Simulation summary

Within GGA-PBEsol, Sn2SSe [R-3m] (on the lattice of Pb2SSe) is found to have a compression modulus of 41 GPa.